r²SCAN+U run on NiCoO3 (R-3) finished: density = 5.97 g/cm³
r²SCAN run on Li2SrCdAs2 (Pmc21) finished: density = 4.56 g/cm³, cohesive energy = 2.85 eV/atom
r²SCAN+U run on LiFeSiO4 (Pc) finished: density = 3.04 g/cm³, energy above competing phases = 69 meV/atom
r²SCAN run on Ac4O5Te (I-4m2) finished: density = 8.16 g/cm³, energy above competing phases = 61 meV/atom, cohesive energy = 6.43 eV/atom